Formula & Symmetry & Functional & Remark & Result \\
\hline
CaAuAs & P6$_{3}$mc & SevenNet-l3i5 (machine-learned potential) & - & shear modulus (Hill average) 19.23 GPa; Young's modulus (Hill average) 51.26 GPa; elastic constant C11 116.5 GPa; elastic constant C12 81.25 GPa; elastic constant C13 23.87 GPa; elastic constant C33 48.37 GPa \\
ordered HgS$_{0.25}$Se$_{0.75}$ & Pm & PET-MAD-S 1.6 (machine-learned potential) & - & shear modulus (Hill average) 12.86 GPa; Young's modulus (Hill average) 35.43 GPa; highest zone-centre vibration of the computed cell 239.9 cm⁻¹; Poisson's ratio (Hill average) 0.377; longitudinal speed of sound in a polycrystal 2.910 km/s; transverse speed of sound in a polycrystal 1.292 km/s \\
CaAuAl$_{6}$ & P4/mmm & MACE-MPA-0 (machine-learned potential) & - & shear modulus (Hill average) 31.98 GPa; Young's modulus (Hill average) 83.29 GPa; elastic constant C11 106.2 GPa; elastic constant C12 37.83 GPa; elastic constant C13 58.58 GPa; elastic constant C33 114.6 GPa \\
KCdP & P6$_{3}$/mmc & PET-OMAD-S (machine-learned potential) & - & shear modulus (Hill average) 19.95 GPa; Young's modulus (Hill average) 49.15 GPa; elastic constant C11 92.43 GPa; elastic constant C12 37.07 GPa; elastic constant C13 8.95 GPa; elastic constant C33 31.17 GPa \\
Cs3RbTlBr5 & P1 & GGA-PBEsol & - & shear modulus (Hill average) 5.80 GPa; Young's modulus (Hill average) 15.13 GPa; highest zone-centre vibration of the computed cell 89.49 cm⁻¹; energy of mixing from Cs4TlBr5 and Rb4TlBr5 in the I4 structure 2.835 meV/atom; Poisson's ratio (Hill average) 0.305; longitudinal speed of sound in a polycrystal 2.218 km/s \\
In$_{4}$As$_{2}$PSb & I-4 & GGA-PBEsol & - & shear modulus (Hill average) 25.63 GPa; Young's modulus (Hill average) 66.41 GPa; elastic constant C11 76.80 GPa; elastic constant C12 42.82 GPa; elastic constant C13 42.89 GPa; elastic constant C33 76.45 GPa \\
LaMnAsO6 & P312 & PET-OMat-S (machine-learned potential) & - & shear modulus (Hill average) 55.05 GPa; Young's modulus (Hill average) 146.6 GPa; elastic constant C11 259.6 GPa; elastic constant C12 118.7 GPa; elastic constant C13 90.80 GPa; elastic constant C33 200.5 GPa \\
MgNbNi2 & P4/mmm & HSEsol & - & shear modulus (Hill average) 63.68 GPa; Young's modulus (Hill average) 166.5 GPa; elastic constant C11 211.0 GPa; elastic constant C12 115.0 GPa; elastic constant C13 108.2 GPa; elastic constant C33 213.4 GPa \\
Sr$_{2}$Lu$_{2}$AgAuS$_{6}$ & Amm2 & PET-OMAD-S (machine-learned potential) & - & shear modulus (Hill average) 20.23 GPa; Young's modulus (Hill average) 54.02 GPa; highest zone-centre vibration of the computed cell 299.4 cm⁻¹; energy of mixing from SrLuAuS3 and SrLuAgS3 in the Cmcm structure -0.412 meV/atom; Poisson's ratio (Hill average) 0.335; longitudinal speed of sound in a polycrystal 3.528 km/s \\
PbAl$_{2}$HfSe$_{6}$ & R-3 & MACE-MPA-0+D3(BJ) (machine-learned potential) & - & shear modulus (Hill average) 22.06 GPa; Young's modulus (Hill average) 56.32 GPa; elastic constant C11 92.54 GPa; elastic constant C12 32.85 GPa; elastic constant C13 20.75 GPa; elastic constant C33 57.77 GPa \\
Ba2Ca2Au4AsP3 & Cm & PET-OMAD-S (machine-learned potential) & - & shear modulus (Hill average) 37.89 GPa; Young's modulus (Hill average) 95.69 GPa; highest zone-centre vibration of the computed cell 291.8 cm⁻¹; energy of mixing from BaCaAu2As2 and BaCaAu2P2 in the P-3m1 structure 2.316 meV/atom; Poisson's ratio (Hill average) 0.263; longitudinal speed of sound in a polycrystal 3.853 km/s \\
NaInS2 & I-42d & PET-OMAD-S (machine-learned potential) & - & shear modulus (Hill average) 7.55 GPa; Young's modulus (Hill average) 20.75 GPa; elastic constant C11 55.18 GPa; elastic constant C12 28.00 GPa; elastic constant C13 28.81 GPa; elastic constant C33 23.86 GPa \\
ordered Hf$_{0.5}$Zr$_{1.5}$Ga & Fmm2 & MACE-MPA-0 (machine-learned potential) & - & shear modulus (Hill average) 43.48 GPa; Young's modulus (Hill average) 113.8 GPa; Poisson's ratio (Hill average) 0.309; longitudinal speed of sound in a polycrystal 4.394 km/s; transverse speed of sound in a polycrystal 2.311 km/s; elastic Debye temperature 282.9 K \\
HgPbSn$_{2}$Te$_{4}$ & P2/m & GGA-PBEsol & - & shear modulus (Hill average) 14.06 GPa; Young's modulus (Hill average) 38.38 GPa; Poisson's ratio (Hill average) 0.365; longitudinal speed of sound in a polycrystal 2.903 km/s; transverse speed of sound in a polycrystal 1.339 km/s; elastic Debye temperature 143.6 K \\
Pt$_{2}$Cl$_{5}$F$_{3}$ & Cm & MACE-MPA-0 (machine-learned potential) & - & shear modulus (Hill average) 13.79 GPa; Young's modulus (Hill average) 34.92 GPa; Poisson's ratio (Hill average) 0.266; longitudinal speed of sound in a polycrystal 2.866 km/s; transverse speed of sound in a polycrystal 1.618 km/s; elastic Debye temperature 198.4 K \\
LiZrIrSi & F-43m & PET-MAD-S 1.6 (machine-learned potential) & - & shear modulus (Hill average) 62.98 GPa; Young's modulus (Hill average) 165.6 GPa; elastic constant C11 204.8 GPa; elastic constant C12 121.6 GPa; elastic constant C44 83.18 GPa; Poisson's ratio (Hill average) 0.315 \\
Ti5NbRh2 & P-4m2 & PET-OMAD-S (machine-learned potential) & - & shear modulus (Hill average) 46.51 GPa; Young's modulus (Hill average) 126.3 GPa; elastic constant C11 210.5 GPa; elastic constant C12 109.5 GPa; elastic constant C13 117.3 GPa; elastic constant C33 226.7 GPa \\
TiCu$_{2}$ & P6/mmm & PET-OMAD-S (machine-learned potential) & - & shear modulus (Hill average) 52.63 GPa; Young's modulus (Hill average) 139.9 GPa; elastic constant C11 253.1 GPa; elastic constant C12 113.2 GPa; elastic constant C13 70.33 GPa; elastic constant C33 225.4 GPa \\
MoAl4 & I4/m & SevenNet-0 (machine-learned potential) & doubtful: it relaxed to a cell whose proportions differ from the given one's by over 8% & shear modulus (Hill average) 14.01 GPa; Young's modulus (Hill average) 40.38 GPa; elastic constant C11 144.1 GPa; elastic constant C12 117.0 GPa; elastic constant C13 100.6 GPa; elastic constant C33 119.5 GPa \\
TiV$_{3}$O$_{6}$ & R3 & PET-OMat-S (machine-learned potential) & - & shear modulus (Hill average) 67.48 GPa; Young's modulus (Hill average) 180.8 GPa; highest zone-centre vibration of the computed cell 618.4 cm⁻¹; energy of mixing from V2O3 and Ti2O3 in the R-3c structure -37.86 meV/atom; Poisson's ratio (Hill average) 0.340; longitudinal speed of sound in a polycrystal 7.813 km/s \\
Sr$_{2}$SeF$_{2}$ & I4/mmm & PET-MAD-S 1.6 (machine-learned potential) & - & shear modulus (Hill average) 29.71 GPa; Young's modulus (Hill average) 75.28 GPa; elastic constant C11 127.0 GPa; elastic constant C12 6.89 GPa; elastic constant C13 26.38 GPa; elastic constant C33 111.1 GPa \\
In$_{4}$PAsN$_{2}$ & P-42m & GGA-PBEsol & - & shear modulus (Hill average) 31.03 GPa; Young's modulus (Hill average) 83.17 GPa; elastic constant C11 119.2 GPa; elastic constant C12 71.56 GPa; elastic constant C13 72.77 GPa; elastic constant C33 109.0 GPa \\
Ga$_{4}$P$_{2}$AsSb & P-4m2 & GFN1-xTB (tight binding) & - & shear modulus (Hill average) 29.22 GPa; Young's modulus (Hill average) 75.91 GPa; elastic constant C11 105.2 GPa; elastic constant C12 35.69 GPa; elastic constant C13 48.24 GPa; elastic constant C33 92.09 GPa \\
ScZrCuZn & P4mm & MACE-MPA-0 (machine-learned potential) & - & shear modulus (Hill average) 40.44 GPa; Young's modulus (Hill average) 104.6 GPa; elastic constant C11 115.9 GPa; elastic constant C12 62.34 GPa; elastic constant C13 71.46 GPa; elastic constant C33 118.4 GPa \\
MgCu$_{2}$SiS$_{4}$ & I-42m & PET-OMat-S (machine-learned potential) & - & shear modulus (Hill average) 29.61 GPa; Young's modulus (Hill average) 78.58 GPa; elastic constant C11 105.1 GPa; elastic constant C12 66.10 GPa; elastic constant C13 61.98 GPa; elastic constant C33 93.85 GPa \\
RbClF$_{2}$ & C2/m & GGA-PBEsol & - & shear modulus (Hill average) 2.84 GPa; Young's modulus (Hill average) 7.87 GPa; Poisson's ratio (Hill average) 0.386; longitudinal speed of sound in a polycrystal 2.399 km/s; transverse speed of sound in a polycrystal 1.032 km/s \\
Ga$_{5}$PBi$_{2}$Sb$_{2}$ & R3m & PET-OMAD-S (machine-learned potential) & - & shear modulus (Hill average) 23.59 GPa; Young's modulus (Hill average) 60.85 GPa; elastic constant C11 82.55 GPa; elastic constant C12 32.66 GPa; elastic constant C13 27.07 GPa; elastic constant C33 95.82 GPa \\
AgCdCl$_{3}$ & C2/m & PET-OMAD-S (machine-learned potential) & - & shear modulus (Hill average) 8.07 GPa; Young's modulus (Hill average) 21.87 GPa; Poisson's ratio (Hill average) 0.356; longitudinal speed of sound in a polycrystal 2.828 km/s; transverse speed of sound in a polycrystal 1.338 km/s; elastic Debye temperature 155.2 K \\
In$_{2}$TaNbO$_{8}$ & P2 & MACE-MPA-0 (machine-learned potential) & - & shear modulus (Hill average) 63.08 GPa; Young's modulus (Hill average) 167.3 GPa; highest zone-centre vibration of the computed cell 769.1 cm⁻¹; Poisson's ratio (Hill average) 0.326; longitudinal speed of sound in a polycrystal 5.934 km/s; transverse speed of sound in a polycrystal 3.014 km/s \\
Sc2CdO4 & R3m & MACE-MPA-0 (machine-learned potential) & - & shear modulus (Hill average) 37.56 GPa; Young's modulus (Hill average) 103.1 GPa; elastic constant C11 203.6 GPa; elastic constant C12 126.0 GPa; elastic constant C13 86.18 GPa; elastic constant C33 205.9 GPa \\
MgLaNi$_{2}$Ge$_{2}$ & P-3m1 & PET-OMat-S (machine-learned potential) & - & shear modulus (Hill average) 47.66 GPa; Young's modulus (Hill average) 121.8 GPa; elastic constant C11 175.9 GPa; elastic constant C12 64.02 GPa; elastic constant C13 50.83 GPa; elastic constant C33 146.2 GPa \\
La$_{2}$CuGe & Fm-3m & SevenNet-l3i5 (machine-learned potential) & - & shear modulus (Hill average) 16.36 GPa; Young's modulus (Hill average) 44.97 GPa; elastic constant C11 73.72 GPa; elastic constant C12 52.85 GPa; elastic constant C44 22.11 GPa; Poisson's ratio (Hill average) 0.375 \\